MS2 gives TiAl3Co4 (Im-3m) (remark: doubtful: it includes the strain energy of another functional's geometry) a formation energy of -0.63 eV/atom. hybrid DFT (HSE06) predicts that Sn2AlZn3Y3La3 (Imm2) has a formation energy of -0.55 eV/atom. DFT (r2SCAN) gives InTlK2I4 (P2/m) a formation energy of -1.28 eV/atom. r2SCAN+D3(BJ) gives BiLiSr (I41md) a formation energy of -0.92 eV/atom. r2SCAN+D3(BJ) predicts that SnNaN (P63mc) has a formation energy of -0.27 eV/atom. PET-OMat-S+D3(BJ) (machine-learned potential) predicts that SnSi5C6 (P3m1) has a formation energy of -0.04 eV/atom. PET-OMAD-S (machine-learned potential) predicts that AlTi2HfC4 (Pmmm) has a formation energy of -0.50 eV/atom. r2SCAN+rVV10 gives La2InSi2 (Immm) a formation energy of -0.73 eV/atom. SCAN+rVV10 predicts that Ba2ScAgO4 (P4/mmm) has a formation energy of -2.83 eV/atom. DFT (r2SCAN) predicts that ZnRh2Si2 (P4/mbm) has a formation energy of -0.46 eV/atom. DFT (PBEsol) predicts that CdLa2O2 (I4/mmm) has a formation energy of -2.39 eV/atom. DFT (r2SCAN) gives CuNiSr2As2 (P-6m2) a formation energy of -0.91 eV/atom. DFT (r2SCAN) predicts that MnIr2Ga (P4/mmm) has a formation energy of -0.48 eV/atom. vdW-DF-cx gives VPtSi (P63/mmc) (remark: doubtful: it includes the strain energy of another functional's geometry) a formation energy of -0.54 eV/atom. PET-OMat-S (machine-learned potential) gives Mg2CoZn2Hg (C2/m) a formation energy of -0.06 eV/atom. r2SCAN+D4 predicts that InGaSSe (Cm) (remark: doubtful: it includes the strain energy of another functional's geometry) has a formation energy of -0.66 eV/atom. DFT (r2SCAN) gives IrLaP (I41md) a formation energy of -1.33 eV/atom. DFT (LDA) gives SnNi3La2 (P-6m2) a formation energy of -0.39 eV/atom. MS1 predicts that Mg2Pd (P-3m1) has a formation energy of -0.53 eV/atom. MACE-MPA-0 (machine-learned potential) predicts that RuPdZn2 (Fm-3m) has a formation energy of -0.20 eV/atom. DFT (r2SCAN) gives Si7C (Cm) a formation energy of 0.21 eV/atom. LAK gives CaSnO2S (P4mm) a formation energy of -2.18 eV/atom. PET-OMat-S (machine-learned potential) gives GaB2N2P (I-4m2) a formation energy of -0.32 eV/atom. BEEF-vdW predicts that Mg3Sc4Ir (P4/mmm) has a formation energy of -0.29 eV/atom.